DFT results

- orthorhombic HfO2 [Pca21, no. 29], Ir-on-Hf substitution (Ir_Hf): DFT-r2SCAN distance from the Ir atom to its nearest neighbour, O (charge +3) 1.88 Å, displacement of the Ir atom from the lattice site (charge +3) 0.07 Å, distance from the Ir atom to its nearest neighbour, O (charge 0) 2.00 Å, displacement of the Ir atom from the lattice site (charge 0) 0.27 Å, distance from the Ir atom to its nearest neighbour, O (charge -1) 2.06 Å, displacement of the Ir atom from the lattice site (charge -1) 0.38 Å
- ZnO, Ir-on-Zn substitution (Ir_Zn): DD-RSH-CAM distance from the Ir atom to its nearest neighbour, O (charge +3) 1.82 Å, displacement of the Ir atom from the lattice site (charge +3) 0.30 Å, distance from the Ir atom to its nearest neighbour, O (charge +2) 1.90 Å, displacement of the Ir atom from the lattice site (charge +2) 0.34 Å, distance from the Ir atom to its nearest neighbour, O (charge +1) 1.97 Å, displacement of the Ir atom from the lattice site (charge +1) 0.35 Å
- low quartz (SiO2), Ir-on-Si substitution (Ir_Si): DD-RSH-CAM distance from the Ir atom to its nearest neighbour, O (charge -1) 1.93 Å, displacement of the Ir atom from the lattice site (charge -1) 0.04 Å, distance from the Ir atom to its nearest neighbour, O (charge -2) 1.98 Å, displacement of the Ir atom from the lattice site (charge -2) 0.13 Å, distance from the Ir atom to its nearest neighbour, O (charge -4) 2.08 Å, displacement of the Ir atom from the lattice site (charge -4) 1.18 Å
- tetragonal rutile SnO2, Ir-on-Sn substitution (Ir_Sn): DFT-r2SCAN distance from the Ir atom to its nearest neighbour, O (charge +3) 1.88 Å, displacement of the Ir atom from the lattice site (charge +3) 0.00 Å, distance from the Ir atom to its nearest neighbour, O (charge +2) 1.91 Å, displacement of the Ir atom from the lattice site (charge +2) 0.00 Å, distance from the Ir atom to its nearest neighbour, O (charge +1) 1.96 Å, displacement of the Ir atom from the lattice site (charge +1) 0.00 Å